DFT results

rock salt titanium mononitride (No. 225), interstitial F atom, at the global minimum of its migration energy profile; RPBE (remark: not checked against measurements); relaxation volume: 13.9 Å³
Al3 Ni2 (No. 164), Cu incorporated on the Al sublattice, 2d Wyckoff site of Al; r²SCAN; relaxation volume (180-site supercell): -2.2 Å³; distance from the defect atom to the nearest Ni atom: 2.45 Å; Bader charge of the Cu defect atom: -0.38 e